Computed values

r2SCAN+rVV10 run on silanol-terminated SiO2 (α-cristobalite, (101) face) with 4.9 single ≡Si–OH sites per nm², C atom (in a molecule with no bond to the surface; bonded to 2 H and 2 C; C-C 1.52 to 1.53 Å) of intact adsorbed BuPO3H2, coverage 0.61 per nm² finished: shortest bond length C-H = 1.09 Å, longest bond length C-H = 1.10 Å, height above the adsorbate-free surface's top heavy atom = 3.3 Å
r2SCAN+rVV10 run on clean Ru(0001) surface, C atom (in C6H18N3Sn; bonded to 3 H and N; one of 6 alike) of reacted Sn(NMe2)4 (split into C6H18N3Sn (on Ru) and C2H6N (on Ru)), coverage 0.99 per nm² (remark: other products may be lower) finished: shortest bond length C-H = 1.09 Å, longest bond length C-H = 1.11 Å, bond length C-N = 1.46 Å, height above the adsorbate-free surface's top heavy atom = 2.9 Å
r2SCAN+rVV10 run on pristine RuAl(110), C atom (bonded to 2 H and C, and to Ru of the surface) of intact adsorbed GaEt3, coverage 1.00 per nm² (remark: partly dissociated, with a bond stretched by over 18%; at best metastable, as a reacted form is lower) finished: shortest bond length C-H = 1.10 Å, longest bond length C-H = 1.12 Å, bond length C-C = 1.52 Å, bond length C-Ru (to the surface) = 2.28 Å, height above the adsorbate-free surface's top heavy atom = 2.3 Å
r2SCAN+rVV10 run on β-Si3N4(0001) termination carrying 6.0 NH2 + 6.0 NH per nm², C atom (in C6H18N3Sn; bonded to 3 H and N; one of 6 alike) of the adsorbed product of the step N-H* + Sn(NMe2)4 → N-Sn(NMe2)3* + HNMe2, coverage 0.67 per nm² (remark: the product may have lower forms) finished: shortest bond length C-H = 1.09 Å, longest bond length C-H = 1.10 Å, bond length C-N = 1.45 Å, height above the adsorbate-free surface's top heavy atom = 3.2 Å
r2SCAN+rVV10 run on Mo(110), with half a layer of O in threefold hollows (2×1), C atom (in C2H5; bonded to 3 H and C) of reacted GaEt3 (split into C4H10Ga (on O) and C2H5 (on Mo)), coverage 0.89 per nm² (remark: other products may be lower) finished: shortest bond length C-H = 1.09 Å, longest bond length C-H = 1.10 Å, bond length C-C = 1.52 Å, height above the adsorbate-free surface's top heavy atom = 1.7 Å
r2SCAN+rVV10 run on pristine am-InGaZnO4 surface, C atom (bonded to 3 H and N; C-N 1.47 Å) of intact adsorbed (3-dimethylaminopropyl)dimethylindium, coverage 0.86 per nm² (remark: one small patch, and a learned potential made the glass; partly dissociated, with a bond stretched by over 18%; at best metastable, as a reacted form is lower) finished: shortest bond length C-H = 1.09 Å, longest bond length C-H = 1.10 Å, height above the adsorbate-free surface's top heavy atom = 3.9 Å
r2SCAN+rVV10 run on amorphous HfO2 with 6.7 OH per nm², C atom (bonded to 3 H and C) of intact adsorbed acetic acid, coverage 0.84 per nm² (remark: one small patch, and a learned potential made the glass) finished: shortest bond length C-H = 1.09 Å, longest bond length C-H = 1.10 Å, bond length C-C = 1.49 Å, height above the adsorbate-free surface's top heavy atom = 0.0 Å
r2SCAN+rVV10 run on clean Ir(111) surface, C atom (bonded to 3 H and C) of intact adsorbed BuSH, coverage 0.98 per nm² finished: shortest bond length C-H = 1.09 Å, longest bond length C-H = 1.10 Å, bond length C-C = 1.52 Å, height above the adsorbate-free surface's top heavy atom = 3.7 Å
r2SCAN+rVV10 run on hydroxylated α-Al2O3(0001) termination with 15.3 μ-OH/nm², C atom (in C4H13N2Si; bonded to 3 H and N; one of 4 alike) of the adsorbed product of the step O-H* + SiH(NMe2)3 → O-SiH(NMe2)2* + HNMe2, coverage 0.73 per nm² (remark: the product may have lower forms) finished: shortest bond length C-H = 1.09 Å, longest bond length C-H = 1.10 Å, bond length C-N = 1.46 Å, height above the adsorbate-free surface's top heavy atom = 3.1 Å
r2SCAN+rVV10 run on bare TiN(100), C atom (bonded to 3 H and N; one of 8 alike) of intact adsorbed Hf(NMe2)4, coverage 0.86 per nm² finished: shortest bond length C-H = 1.09 Å, longest bond length C-H = 1.10 Å, bond length C-N = 1.46 Å, height above the adsorbate-free surface's top heavy atom = 3.0 Å